Calculated properties

- SiO2 on Si(001) (model 2), Si dangling bond (backed by three Si, a centre of the Pb family) (charge 0; spin moment 1 μB; 1.3 Å into the Si from the interface; nearest its centre are Si at 0.0 Å, Si at 2.3 Å and Si at 2.3 Å) in a stack: PBEsol on HSE06 geometries (remark: atoms' shifts narrowly missed their lab check; one small model of the interface) initial-state Si 2p XPS shift produced by the defect at a single atomic site 0.0 Å from its center 0.28 eV, mean initial-state Si 2p core-level shift (CLS) in binding energy due to the defect for 2 atoms at 2.3 Å from its centre (lower in value of 2 inequivalent sets there) 0.03 eV, defect-induced Si 2p BE shift without final-state effects (one atom 2.3 Å from the defect center, higher signed value of the 2 site types there) 0.07 eV, initial-state O 1s XPS shift produced by the defect at a single atomic site 3.1 Å from its center -0.01 eV, defect-induced O 1s XPS binding energy shift in the initial-state approximation, averaged over 2 atoms located 3.3 Å from the center of the defect 0.01 eV, defect-induced Si 2p XPS binding energy shift in the initial-state approximation, averaged over 2 atoms located 3.4 Å from the center of the defect 0.01 eV